| formula | case | method | remark | result |
|---|---|---|---|---|
| gas-phase abstraction Rh(EtCp)(chd) + CH3 → Rh(cyclo[CH2CHCHCHCHCH])(EtCp) + CH4 | chd: 1,3-cyclohexadiene | PW6B95-D3(BJ)//ωB97X-D3(BJ) | the same calculation in ωB97M-V missed its lab check on activation energies | 298 K activation enthalpy for the doublet channel measured from the separated-reactant asymptote 18.9 kJ/mol |
| gas-phase protolysis SiH(N(CH3)2)3 + HI → SiI(N(CH3)2)3 + H2 | - | r²SCAN-D4//ωB97X-D3(BJ) | the same calculation in ωB97M-V missed its lab check on activation energies; a far lower saddle may exist | 298 K activation enthalpy for the singlet channel measured from the separated-reactant asymptote 87.6 kJ/mol |
| gas-phase formation of AlHCl2 and CH4 from AlH(CH3)Cl and HCl by protonolysis | - | PW6B95-D3(BJ)//ωB97X-D3(BJ) | the same calculation in ωB97M-V missed its lab check on activation energies | 298 K activation enthalpy for the singlet channel measured from the separated-reactant asymptote 4.0 kJ/mol |
| exchange reaction MoF5(g) + SiH2Cl2(g) → MoHF4(g) + SiHCl2F(g) | - | CCSD(T)//ωB97X-D3(BJ) (ωB97X-V for some structures) | not checked against measurements; its basis overbinds saddles with such heavy atoms, so the barrier is probably too low | 298 K activation enthalpy for the doublet channel measured from the separated-reactant asymptote 33.2 kJ/mol |
| gas-phase abstraction Ta((CH3)3CN)(N(CH3)2)3 + OH → Ta(CH3C(CH2)(CH3)N)(N(CH3)2)3 + H2O | - | r²SCAN-D4//ωB97X-D3(BJ) | the same calculation in ωB97M-V missed its lab check on activation energies | 298 K activation enthalpy for the doublet channel measured from the separated-reactant asymptote -38.6 kJ/mol |
| insertion SiCl(CH3)3(g) + SiHCl(g) → CH3SiHClSiCl(CH3)CH3(g) | - | CCSD(T)//ωB97X-D3(BJ) | the same calculation in ωB97M-V missed its lab check on activation energies | 298 K activation enthalpy for the singlet channel measured from the separated-reactant asymptote 69.8 kJ/mol |
| the gas-phase protolysis GeCl(OH)3 + H2O → Ge(OH)4 + HCl | - | PW6B95-D3(BJ)//ωB97X-D3(BJ) | the same calculation in ωB97M-V missed its lab check on activation energies | 298 K activation enthalpy for the singlet channel measured from the separated-reactant asymptote 41.4 kJ/mol |
| the gas-phase ligand exchange WO(CH3)F3 + Al(CH3)3 → WO(CH3)2F2 + Al(CH3)2F | - | r²SCAN-D4//ωB97X-D3(BJ) (ωB97X-V for some structures) | not checked against measurements; the saddle lies below the separated products | 298 K activation enthalpy for the singlet channel measured from the separated-reactant asymptote -55.2 kJ/mol |
| the gas-phase abstraction Ru(cod)(CO)3 + H → Ru(cyclo[CH2CH2CHCHCH2CHCHCH])(CO)3 + H2 | cod: 1,5-cyclooctadiene | r²SCAN-D4//ωB97X-D3(BJ) | the same calculation in ωB97M-V missed its lab check on activation energies | 298 K activation enthalpy for the doublet channel measured from the separated-reactant asymptote -19.5 kJ/mol |
| gas-phase protolysis MoHCp2(OH) + H2O → MoCp2(OH)2 + H2 | - | ωB97M-V//ωB97X-D3(BJ) | this method missed its lab check on activation energies | 298 K activation enthalpy for the singlet channel measured from the separated-reactant asymptote 190.7 kJ/mol |
| gas-phase formation of WBrCl5 and HCl from WCl6 and HBr by protonolysis | - | PW6B95-D3(BJ)//ωB97X-D3(BJ) | the same calculation in ωB97M-V missed its lab check on activation energies | 298 K activation enthalpy for the singlet channel measured from the separated-reactant asymptote 109.5 kJ/mol |
| gas-phase formation of Mo(NH2)2F4 and HF from Mo(NH2)F5 and NH3 by protonolysis | - | r²SCAN-D4//ωB97X-D3(BJ) | the same calculation in ωB97M-V missed its lab check on activation energies; the saddle lies below the separated products | 298 K activation enthalpy for the singlet channel measured from the separated-reactant asymptote 35.4 kJ/mol |
| gas-phase formation of CH3B(CH3)PH2 and CH4 from B(CH3)3 and PH3 by protonolysis | - | CCSD(T)//ωB97X-D3(BJ) | the same calculation in ωB97M-V missed its lab check on activation energies | 298 K activation enthalpy for the singlet channel measured from the separated-reactant asymptote 115.4 kJ/mol |
| the gas-phase protolysis Ni(CH2CHCH2)2 + CH3SH → Ni(CH2CHCH2)(CH3S) + CH3CHCH2 | - | PBE0-D3(BJ)//ωB97X-D3(BJ) | the same calculation in ωB97M-V missed its lab check on activation energies | 298 K activation enthalpy for the singlet channel measured from the separated-reactant asymptote 12.1 kJ/mol |
| vapor-phase conversion of HfCl4 to Hf(CH3N(CH3)NH)Cl3 by protonolysis with (CH3)2NNH2 (byproduct HCl) | - | r²SCAN-D4//ωB97X-D3(BJ) | the same calculation in ωB97M-V missed its lab check on activation energies; the saddle lies below the separated products | 298 K activation enthalpy for the singlet channel measured from the separated-reactant asymptote 9.1 kJ/mol |
| gas-phase formation of BBrI2 and HBr from BBr2I and HI by protonolysis | - | PBE0-D3(BJ)//ωB97X-D3(BJ) | the same calculation in ωB97M-V missed its lab check on activation energies | 298 K activation enthalpy for the singlet channel measured from the separated-reactant asymptote 68.4 kJ/mol |
| oxygen atom transfer between Co(CH2CHCH2)(CO)2 and N2O to give CoO(CH2CHCH2)(CO)2 and N2 in the gas phase | - | PBE0-D3(BJ)//ωB97X-D3(BJ) | the same calculation in ωB97M-V missed its lab check on activation energies; a far lower saddle may exist | enthalpic barrier at 298 K from infinitely separated reactants along the triplet reaction path 122.0 kJ/mol |
| gas-phase protolysis MoHCp(CO)3 + CH3OH → MoH(CH3O)(CO)3 + CpH | - | PW6B95-D3(BJ)//ωB97X-D3(BJ) (ωB97X-V for some structures) | the same calculation in ωB97M-V missed its lab check on activation energies; the saddle lies below the separated products | 298 K activation enthalpy for the singlet channel measured from the separated-reactant asymptote 152.4 kJ/mol |
| gas-phase formation of Ni(PH2)Cl and HCl from NiCl2 and PH3 by protonolysis | - | PW6B95-D3(BJ)//ωB97X-D3(BJ) | the same calculation in ωB97M-V missed its lab check on activation energies; the saddle lies below the separated products | enthalpic barrier at 298 K from infinitely separated reactants along the triplet reaction path 73.0 kJ/mol |
| the gas-phase protolysis Pt(CH3)I(CO)2 + HI → PtI2(CO)2 + CH4 | - | CCSD(T)//ωB97X-D3(BJ) | the same calculation in ωB97M-V missed its lab check on activation energies; its basis overbinds saddles with such heavy atoms, so the barrier is probably too low | 298 K activation enthalpy for the singlet channel measured from the separated-reactant asymptote 87.9 kJ/mol |
| the gas-phase oxidative addition CuI + CH4 → CuH(CH3)I | - | PW6B95-D3(BJ)//ωB97X-D3(BJ) | the same calculation in ωB97M-V missed its lab check on activation energies | enthalpic barrier at 298 K from infinitely separated reactants along the triplet reaction path 346.7 kJ/mol |
| gas-phase protolysis Pt(CH3)2Cp(OH) + H2O → Pt(CH3)Cp(OH)2 + CH4 | - | r²SCAN-D4//ωB97X-D3(BJ) | the same calculation in ωB97M-V missed its lab check on activation energies; part of the path wasn't followed, so the barrier may be higher | 298 K activation enthalpy for the singlet channel measured from the separated-reactant asymptote 140.6 kJ/mol |
| gas-phase formation of BI3 and HBr from BBrI2 and HI by protonolysis | - | ωB97M-V//ωB97X-D3(BJ) | this method missed its lab check on activation energies | 298 K activation enthalpy for the singlet channel measured from the separated-reactant asymptote 93.3 kJ/mol |
| exchange reaction MoO2F2(g) + SiCl4(g) → MoO2ClF(g) + SiCl3F(g) | - | PW6B95-D3(BJ)//ωB97X-D3(BJ) | not checked against measurements | 298 K activation enthalpy for the singlet channel measured from the separated-reactant asymptote 56.7 kJ/mol |
| gas-phase protolysis TiCpCl3 + N2H4 → Ti(NH2NH)Cl3 + CpH | - | ωB97M-V//ωB97X-D3(BJ) | this method missed its lab check on activation energies | 298 K activation enthalpy for the singlet channel measured from the separated-reactant asymptote 95.2 kJ/mol |
| gas-phase protolysis Ni(CH2CHCH2)Cp + HBr → Ni(CH2CHCH2)Br + CpH | - | r²SCAN-D4//ωB97X-D3(BJ) | the same calculation in ωB97M-V missed its lab check on activation energies; the saddle lies below the separated products | 298 K activation enthalpy for the singlet channel measured from the separated-reactant asymptote 21.5 kJ/mol |
| the gas-phase oxidative addition IrCl3 + Si2H6 → Ir(SiH3)2Cl3 | - | CCSD(T)//ωB97X-D3(BJ) | the same calculation in ωB97M-V missed its lab check on activation energies; strong spin-orbit coupling is left out; its basis overbinds saddles with such heavy atoms, so the barrier is probably too low | enthalpic barrier at 298 K from infinitely separated reactants along the triplet reaction path -113.9 kJ/mol |
| gas-phase oxidative addition Ru(tmm)(CO)2 + H2S → RuH(tmm)(SH)(CO)2 | tmm: trimethylenemethane | ωB97M-V//ωB97X-D3(BJ) | this method missed its lab check on activation energies | enthalpic barrier at 298 K from infinitely separated reactants along the triplet reaction path 126.7 kJ/mol |
| gas-phase formation of MoBrCl3 and HCl from MoCl4 and HBr by protonolysis | - | ωB97M-V//ωB97X-D3(BJ) | this method missed its lab check on activation energies | enthalpic barrier at 298 K from infinitely separated reactants along the triplet reaction path 52.2 kJ/mol |
| exchange reaction WH(O)F3(g) + SiH4(g) → WH2(O)F2(g) + SiH3F(g) | - | ωB97M-V//ωB97X-D3(BJ) (ωB97X-V for some structures) | not checked against measurements; part of the path wasn't followed, so the barrier may be higher | 298 K activation enthalpy for the singlet channel measured from the separated-reactant asymptote 68.7 kJ/mol |
| exchange reaction RhH(CO)4(g) + In(CH3)3(g) → Rh(CH3)(CO)4(g) + InH(CH3)2(g) | - | r²SCAN-D4//ωB97X-D3(BJ) | not checked against measurements; a far lower saddle may exist | 298 K activation enthalpy for the singlet channel measured from the separated-reactant asymptote 165.4 kJ/mol |
| gas-phase formation of Si(CH3)3(SCH3) and H2 from SiH(CH3)3 and CH3SH by protonolysis | - | CCSD(T)//ωB97X-D3(BJ) | the same calculation in ωB97M-V missed its lab check on activation energies | 298 K activation enthalpy for the singlet channel measured from the separated-reactant asymptote 189.4 kJ/mol |